First-principles data

- (2×1)-reconstructed Si(100) surface with each dimer atom capped by a single H, band of the Si-B stretch of B bonded to two Cl and Si (mixed with the symmetric B-Cl stretch of Cl bonded to B; one mode per cell) at the reacting site after the step Si-H* + BCl3 → Si-BCl2* + HCl, 1.2 nm² cell: r2SCAN+rVV10 (remark: the product may have lower forms) mean length of the bonds involved in the stretch 2.003 Å, longitudinal Cartesian force constant between the bonded atoms 11.3 eV/Å², portion of the band attributable to the stated motion 43 %
- (101) surface of α-cristobalite SiO2 with 4.9 NH2 groups per nm², band of the N-C stretch of CH2 bonded to C and N (mixed with the N-C stretch of CH3 bonded to N; skeletal bend at Hf bonded to five N; 2 modes per cell) at the reacting site after the step N-H* + Hf(NEtMe)4 → N-Hf(NEtMe)3* + HNEtMe, 1.6 nm² cell: r2SCAN+rVV10 (remark: one of several forms of this termination; the product may have lower forms) mean length of the bonds involved in the stretch 1.453 Å, longitudinal Cartesian force constant between the bonded atoms 18.6 eV/Å², portion of the band attributable to the stated motion 27 %